Simulation summary

crystal & space group & functional & remark & highest phonon wavenumber at q = 0 (without LO–TO splitting) [cm⁻¹] \\
\hline
Cs2RbInF4 & P2/m & DFT-PBEsol & without LO-TO splitting & 227 \\
LaPtP & P63/mmc & DFT-PBEsol & without LO-TO splitting & 287 \\